We ran r2SCAN on the vacancy–Cl complex (V_O–Cl_O) in monoclinic ZrO2 (No. 14) (charge state +1, at the O site coordinated by 3 Zr at 2.05–2.16 Å) (remark: such values missed their lab check) and found that its initial-state O 1s core-level binding energy shift relative to the pristine crystal for an atom 4.8 Å from the defect center is 0.50 eV.
We ran r2SCAN on the F–Ca complex (F_i–Ca_Hf) in monoclinic HfO2 (No. 14) (q = -3) (remark: such values missed their lab check) and found that its initial-state O 1s BE shift vs. pristine bulk (one atom at 3.1 Å from the defect center, lower-valued of 2 distinct environments there) is -0.96 eV, its initial-state O 1s core-level binding energy shift relative to the pristine crystal for an atom 3.1 Å from the defect center (higher value of 2 inequivalent site types at that distance) is -0.62 eV, its initial-state O 1s BE shift vs. pristine bulk (one atom at 3.3 Å from the defect center, lower-valued of 2 distinct environments there) is -0.90 eV, its initial-state O 1s core-level binding energy shift relative to the pristine crystal for an atom 3.3 Å from the defect center (higher value of 2 inequivalent site types at that distance) is -0.64 eV, its initial-state O 1s BE shift vs. pristine bulk (one atom at 3.6 Å from the defect center, lower-valued of 2 distinct environments there) is -1.01 eV and its initial-state O 1s core-level binding energy shift relative to the pristine crystal for an atom 3.6 Å from the defect center (higher value of 2 inequivalent site types at that distance) is -0.73 eV.
We ran r2SCAN on F on O's site next to Hf on La's site in hexagonal La2O3 (P-3m1) (charge +2, on the O site with 6 La at 2.73 Å) (remark: such values missed their lab check) and found that its initial-state O 1s core-level binding-energy shift relative to the perfect crystal, averaged over 2 atoms 2.1 Å from the defect center is 0.29 eV, its initial-state O 1s core-level binding-energy shift relative to the perfect crystal, averaged over 2 atoms 2.6 Å from the defect center is 0.34 eV, its initial-state O 1s core-level binding energy shift relative to the pristine crystal for an atom 3.3 Å from the defect center is 0.31 eV, its initial-state O 1s core-level binding energy shift relative to the pristine crystal for an atom 3.6 Å from the defect center is 0.48 eV, its initial-state O 1s core-level binding energy shift relative to the pristine crystal for an atom 3.7 Å from the defect center is 0.22 eV and its initial-state O 1s core-level binding-energy shift relative to the perfect crystal, averaged over 2 atoms 4.2 Å from the defect center is 0.18 eV.
We ran r2SCAN on F on O's site next to Hf on Al's site in alpha-Al2O3 (R-3c) (charge 0) (remark: such values missed their lab check) and found that its initial-state O 1s core-level binding energy shift relative to the pristine crystal for an atom 3.2 Å from the defect center is -0.26 eV, its initial-state O 1s BE shift vs. pristine bulk (one atom at 3.4 Å from the defect center, lower-valued of 2 distinct environments there) is -0.05 eV, its initial-state O 1s core-level binding energy shift relative to the pristine crystal for an atom 3.4 Å from the defect center (higher value of 2 inequivalent site types at that distance) is 0.12 eV and its initial-state O 1s core-level binding energy shift relative to the pristine crystal for an atom 3.5 Å from the defect center is 0.23 eV.